Computed values

MnBe4 (R-3m)
functional: r²SCAN
magnetic moment: 0.00 μB/atom